Crystal, Symmetry, Case, Theory, Result
ordered GaSe0.5S0.5, Pmn21, "two-dimensional (2D) nanosheet, 2 ML", GW (G0W0@r2SCAN), calculated lowest direct band-gap energy E_dir 3.323 eV
LaYNiCu, Amm2, "neutral Y vacancy, 24-atom cell", HISS, DOS near E_F (about ±0.4 eV) 0.622 states/eV per atom